Q: What does PBEsol+DMFT give for Mn2Co4GeSb (space group P4/mmm)?
A: The theoretical band gap is 0.0 eV.